Calculated properties

crystal	space group	functional	calculated smallest direct gap [eV]
KAg$_2$PCl$_6$	R3	Hartree-Fock	10.88